Computed values

[r2SCAN] TiNb2Si6 (C222): C11 = 372 GPa, C12 = 53.8 GPa, C13 = 63.0 GPa, C22 = 354 GPa, C23 = 79.4 GPa, C33 = 448 GPa
[r2SCAN] Zr4C2SbAs (P-6m2): C11 = 200 GPa, C12 = 134 GPa, C13 = 115 GPa, C33 = 263 GPa, C44 = 116 GPa
[r2SCAN] NdPdGa (Pnma): C11 = 118 GPa, C12 = 61.0 GPa, C13 = 73.4 GPa, C22 = 146 GPa, C23 = 93.0 GPa, C33 = 125 GPa
[r2SCAN] LaAg2Zn (C2/c) (remark: elastically unstable): C11 = 108 GPa, C12 = 55.9 GPa, C13 = 50.0 GPa, C22 = 111 GPa, C23 = 52.4 GPa, C33 = 102 GPa
[r2SCAN+rVV10] La4AsPTe2 (P2/m): C44 = 55.1 GPa, C55 = 54.7 GPa, C66 = 40.0 GPa, C15 = -22.7 GPa, C25 = 22.9 GPa, C35 = 0.0 GPa
[r2SCAN+rVV10] SnClF (tin(II) chloride fluoride) (Pnma): C44 = 12.7 GPa, C55 = 4.8 GPa, C66 = 17.1 GPa
[r2SCAN] BaSrCu2O4 (Amm2): C11 = 194 GPa, C12 = 44.1 GPa, C13 = 83.4 GPa, C22 = 107 GPa, C23 = 65.0 GPa, C33 = 213 GPa
[r2SCAN+U] VOF2 (vanadium oxydifluoride) (P1): C24 = -24.5 GPa, C25 = 0.9 GPa, C26 = 5.6 GPa, C34 = 1.9 GPa, C35 = 3.6 GPa, C36 = 2.6 GPa
[r2SCAN] Ca4BiAsO (I4mm): C11 = 110 GPa, C12 = 28.3 GPa, C13 = 24.9 GPa, C33 = 86.9 GPa, C44 = 34.3 GPa, C66 = 43.1 GPa
[r2SCAN] Ta3V3B4 (Amm2): C44 = 215 GPa, C55 = 225 GPa, C66 = 236 GPa
[r2SCAN] CaLaGaO4 (Pnma): C44 = 47.8 GPa, C55 = 52.3 GPa, C66 = 44.1 GPa
[r2SCAN] Sm2Cu2In (P4/mbm): C11 = 101 GPa, C12 = 57.3 GPa, C13 = 62.1 GPa, C33 = 93.0 GPa, C44 = 36.7 GPa, C66 = 32.3 GPa
[r2SCAN+rVV10] LiC5H3O2N4·2H2O (P1): C44 = 15.9 GPa, C55 = 13.5 GPa, C66 = 29.8 GPa, C14 = 2.2 GPa, C15 = -4.5 GPa, C16 = -19.8 GPa
[r2SCAN] In3TaO7 (P-1): C24 = -6.0 GPa, C25 = 6.7 GPa, C26 = -24.5 GPa, C34 = -31.0 GPa, C35 = 26.5 GPa, C36 = 9.9 GPa
[r2SCAN+U] AlCrO4 (Cmmm): C44 = 135 GPa, C55 = 173 GPa, C66 = 62.6 GPa
[r2SCAN] ZnB4O7 (zinc tetraborate) (Cmcm): C44 = 165 GPa, C55 = 114 GPa, C66 = 123 GPa
[r2SCAN+rVV10] C10H22 (decane) (P-1): C44 = 4.3 GPa, C55 = 7.0 GPa, C66 = 3.7 GPa, C14 = 1.0 GPa, C15 = 0.9 GPa, C16 = -0.6 GPa
[r2SCAN+rVV10] C14H14MnN10 (P-1): C44 = 6.5 GPa, C55 = 5.7 GPa, C66 = 3.8 GPa, C14 = 0.4 GPa, C15 = 2.8 GPa, C16 = -1.9 GPa
[r2SCAN] Zr2N2Se (P-3m1): C11 = 270 GPa, C12 = 128 GPa, C13 = 93.1 GPa, C33 = 263 GPa, C44 = 96.3 GPa, C14 = 13.8 GPa
[r2SCAN] Gd3TaO7 (P-1): C11 = 284 GPa, C12 = 112 GPa, C13 = 119 GPa, C22 = 245 GPa, C23 = 99.8 GPa, C33 = 301 GPa
[r2SCAN] Cu4AuAl (C2/m): C11 = 207 GPa, C12 = 144 GPa, C13 = 116 GPa, C22 = 175 GPa, C23 = 139 GPa, C33 = 210 GPa
[r2SCAN+rVV10] La6As5P (C2/m): C11 = 130 GPa, C12 = 38.1 GPa, C13 = 50.6 GPa, C22 = 130 GPa, C23 = 50.7 GPa, C33 = 117 GPa
[r2SCAN+rVV10] TiF4 (titanium tetrafluoride) (P21/c): C46 = -2.2 GPa
[r2SCAN] Mg3Ni4Ga2 (C2/m): C11 = 88.9 GPa, C12 = 64.1 GPa, C13 = 57.3 GPa, C22 = 200 GPa, C23 = 75.8 GPa, C33 = 146 GPa